{"formula": "Ti3Rh", "sg": "Fm-3m", "xc": "r2SCAN-L", "remark": "not the ground state; doubtful: the cells may be in different spin or electronic states, so their differences needn't come from the stated change", "density of states within about 0.2 eV of the Fermi level [states/eV per atom]": 0.791, "mean Fermi velocity [10⁵ m/s]": 2.149}
{"formula": "Hg1 Mg2 Se1 Te3 Zn1", "sg": "Cm", "xc": "SOGGA", "hole mass (harmonic mean over directions) [m_e]": 0.177, "energy of mixing from Mg3ZnSeTe3 and Hg3ZnSeTe3 in the Cm structure [meV/atom]": 20.76}
{"formula": "As1 Ga1 In2 N2", "sg": "P3m1", "xc": "SCAN", "density of states within about 0.2 eV of the Fermi level [states/eV per atom]": 0.083}
{"formula": "SrPdO3 (strontium palladium oxide)", "sg": "C2/m", "case": "biaxial ε_∥ = -1%, (010) plane", "xc": "DFT-r2SCAN", "volume [Å³ per atom]": 13.4}
{"formula": "intermetallic Ti4MoCu3", "sg": "P4/mmm", "xc": "DFT-r2SCAN", "formation energy [eV per atom]": -0.11}
{"formula": "germanium disulfide", "sg": "I-42d", "case": "biaxial ε_∥ = -1.2%, (110) plane", "xc": "DFT-r2SCAN", "remark": "without LO-TO splitting", "highest zone-center phonon [cm⁻¹]": 408}
{"formula": "B1 N4 P1 Si1", "sg": "R3", "xc": "DD-RSH-CAM", "theoretical band gap [eV]": 7.19}
{"formula": "Zr3S2Se4", "sg": "P-3m1", "xc": "rVV10", "formation energy [eV per atom]": -1.44}
{"formula": "intermetallic LaY4Cu", "sg": "P4/mmm", "xc": "DFT-HSE06", "elastic constant C33 [GPa]": 65.73, "elastic constant C44 [GPa]": 27.21, "Poisson's ratio (Hill average)": 0.272, "longitudinal speed of sound in a polycrystal [km/s]": 3.725, "transverse speed of sound in a polycrystal [km/s]": 2.086, "elastic Debye temperature [K]": 221.3}
{"formula": "vacancy-ordered double perovskite cesium zirconium bromide", "sg": "Fm-3m", "xc": "DFT-PBEsol", "shear modulus (Hill average) [GPa]": 6.14, "Young's modulus (Hill average) [GPa]": 15.59, "elastic constant C11 [GPa]": 17.22, "elastic constant C12 [GPa]": 8.26, "elastic constant C44 [GPa]": 7.59}
{"formula": "intermetallic TiNiPd2", "sg": "P4/mmm", "case": "under an applied pressure of 3 GPa", "xc": "DFT-r2SCAN", "lowest optical phonon at the zone centre (negative if imaginary) [cm⁻¹]": 134.2}
{"formula": "intermetallic ZrTi3Au4", "sg": "P4mm", "xc": "DFT-r2SCAN", "phonon-limited resistivity at 300 K [μΩ cm]": 20.7}
{"formula": "BCl3", "sg": "P63/m", "case": "at 3 GPa", "xc": "PET-OMat-S+D3(BJ) (machine-learned potential)", "lowest optical phonon at the zone centre (negative if imaginary) [cm⁻¹]": 42.83}
{"formula": "C3 Ge4 Sn1", "sg": "P3m1", "xc": "DFT-r2SCAN", "density of states within about 0.2 eV of the Fermi level [states/eV per atom]": 0.164}
{"formula": "intermetallic MgZrCuAg", "sg": "F-43m", "case": "at the lattice parameters of MgZrAuAg", "xc": "TPSS", "theoretical band gap [eV]": 0.00}
{"formula": "Al7 Bi3 P2 Sb2", "sg": "R3m", "xc": "DFT-r2SCAN", "lowest optical phonon at the zone centre (negative if imaginary) [cm⁻¹]": 26.72}
{"formula": "intermetallic V3AuCu", "sg": "I4mm", "xc": "DFT-HSE06", "density of states within about 0.2 eV of the Fermi level [states/eV per atom]": 0.570}
{"formula": "intermetallic LaRh", "sg": "P2_1/m", "xc": "DFT-PBEsol", "volume [Å³ per atom]": 22.6}
{"formula": "La1 Li1 S1 Te1", "sg": "R-3m", "case": "biaxial ε_∥ = -0.75%, (10-10) plane", "xc": "DFT-r2SCAN", "energy relative to the unstrained cell [meV/atom]": 0.668, "mean in-plane stress, positive in tension [GPa]": -0.515}
{"formula": "intermetallic MnFe7", "sg": "Fm-3m", "xc": "DFT-PBEsol", "remark": "doubtful", "magnetic moment [μB per atom]": 0.19}
{"formula": "intermetallic CoPt2Cu", "sg": "Pmmm", "xc": "DFT-r2SCAN", "lowest optical phonon at the zone centre (negative if imaginary) [cm⁻¹]": 81.90}
{"formula": "SrLaAu2P2", "sg": "P-3m1", "xc": "DFT-HSE06", "lowest optical phonon at the zone centre (negative if imaginary) [cm⁻¹]": 66.19}
{"formula": "intermetallic NiCu2", "sg": "C2/m", "case": "at the lattice parameters of PtCu2", "xc": "DFT-HSE06", "density of states within about 0.2 eV of the Fermi level [states/eV per atom]": 0.312}
{"formula": "Ca1 Mg2 O8 P2", "sg": "R-3", "xc": "SevenNet-0 (machine-learned potential)", "elastic constant C44 [GPa]": 33.71, "Poisson's ratio (Hill average)": 0.256, "longitudinal speed of sound in a polycrystal [km/s]": 6.084, "transverse speed of sound in a polycrystal [km/s]": 3.483, "elastic Debye temperature [K]": 514.4}
{"formula": "Al2 In4 N5 P1", "sg": "P3m1", "xc": "PET-MAD-S 1.6 (machine-learned potential)", "volume [Å³ per atom]": 15.0}
{"formula": "intermetallic Mg2YFe2", "sg": "I4/mmm", "xc": "DFT-PBEsol", "lowest optical phonon at the zone centre (negative if imaginary) [cm⁻¹]": 142.1}
{"formula": "hcp zirconium", "xc": "optPBE-vdW", "density of states within about 0.4 eV of the Fermi level [states/eV per atom]": 1.219}
{"formula": "intermetallic Ru3CoNi2", "sg": "Pmmm", "xc": "PET-OMat-S (machine-learned potential)", "bulk modulus [GPa]": 240}
{"formula": "intermetallic WCo3Al2", "sg": "P4/mmm", "case": "biaxial ε_∥ = +0.75%, (001) plane", "xc": "AM05", "density of states within about 0.2 eV of the Fermi level [states/eV per atom]": 0.485, "energy relative to the unstrained cell [meV/atom]": 1.656, "mean in-plane stress, positive in tension [GPa]": 3.052}
{"formula": "Hf2In2N (hafnium indium nitride)", "sg": "R-3m", "case": "under an applied pressure of 12 GPa", "xc": "HSE12", "theoretical band gap [eV]": 0.00}
{"formula": "Ti3MgC", "sg": "Pm-3m", "xc": "GAM", "volume [Å³ per atom]": 15.3}
{"formula": "Cl1 I2 Rb3", "sg": "Immm", "xc": "DFT-r2SCAN", "lattice constant a [Å]": 5.007, "lattice constant b [Å]": 7.202, "lattice constant c [Å]": 15.20, "density [g/cm³]": 3.305, "mean distance to the nearest neighbour [Å]": 3.490, "mean distance from I to its 6 nearest neighbours [Å]": 3.650}